Au$_2$PbSnO$_4$ (#164) (at a pressure of 5 GPa) was studied in PBE, where its density of states within about 0.2 eV of the Fermi energy equals 0.345 states/eV per atom.

Within r2SCAN, MoPt2-type VPt$_2$ (biaxially strained by -1.2% in the (100) plane) is found to have a density of states within about 0.2 eV of the Fermi energy of 0.660 states/eV per atom, a mean magnitude of the group velocity on the Fermi surface of 4.754 10⁵ m/s, a strain energy per atom of 7.131 meV/atom and an avg. in-plane stress (+ = tension) of -6.517 GPa.

Within r2SCAN, ordered PdGe$_{0.5}$Si$_{0.5}$ (#11) is found to have a density of states within about 0.2 eV of the Fermi energy of 0.286 states/eV per atom.

HfRuN$_2$ (#187) was studied in PBEsol, where its density of states within about 0.2 eV of the Fermi energy equals 0.665 states/eV per atom and its mean magnitude of the group velocity on the Fermi surface equals 2.822 10⁵ m/s.

Within WC, Ta$_3$Mo$_2$C$_5$ (#71) (biaxially strained by +2% in the (100) plane) is found to have a density of states within about 0.2 eV of the Fermi energy of 0.456 states/eV per atom.

trichromium silicide (Cr$_3$Si) (#225) (biaxially strained by +1% in the (110) plane) was studied in PBE (remark: doubtful), where its density of states within about 0.2 eV of the Fermi energy equals 0.701 states/eV per atom, its mean magnitude of the group velocity on the Fermi surface equals 2.473 10⁵ m/s, its DOS spin polarization near E$_F$ equals -42.12 %, its maximum spin magnetic moment on a single atom equals 1.461 μB, its strain energy per atom equals 2.292 meV/atom and its avg. in-plane stress (+ = tension) equals 3.229 GPa.

FePt$_2$Ni (#123) (+1% strain applied along the [001] axis) was studied in PBEsol, where its density of states within about 0.2 eV of the Fermi energy equals 0.872 states/eV per atom, its mean magnitude of the group velocity on the Fermi surface equals 3.461 10⁵ m/s, its DOS spin polarization near E$_F$ equals -53.92 %, its maximum spin magnetic moment on a single atom equals 3.107 μB, its strain energy per atom equals 0.719 meV/atom and its uniaxial stress (+ tensile, − compressive) equals 1.909 GPa.

TaWMoP$_3$ (#8) (biaxially strained by -1% in the (100) plane) was studied in PBE, where its density of states within about 0.2 eV of the Fermi energy equals 0.492 states/eV per atom, its strain energy per atom equals 3.975 meV/atom and its avg. in-plane stress (+ = tension) equals -4.149 GPa.

Within PBE, ZnPbSi (#194) (remark: doubtful) is found to have a density of states within about 0.2 eV of the Fermi energy of 0.498 states/eV per atom.

Within revPBE, VMoN$_2$ (#194) is found to have a density of states within about 0.2 eV of the Fermi energy of 0.426 states/eV per atom.

Within PBE, BaNiSnTe$_4$ (#82) (biaxially strained by -0.75% in the (001) plane) is found to have a density of states within about 0.2 eV of the Fermi energy of 0.429 states/eV per atom, a strain energy per atom of 0.500 meV/atom and an avg. in-plane stress (+ = tension) of -0.284 GPa.

Within PBE, Ca$_2$CrO$_4$ (#139) (biaxially strained by -1.5% in the (001) plane) is found to have a density of states within about 0.2 eV of the Fermi energy of 0.311 states/eV per atom, a DOS spin polarization near E$_F$ of 87.47 %, a maximum spin magnetic moment on a single atom of 1.715 μB, a strain energy per atom of 5.202 meV/atom and an avg. in-plane stress (+ = tension) of -4.777 GPa.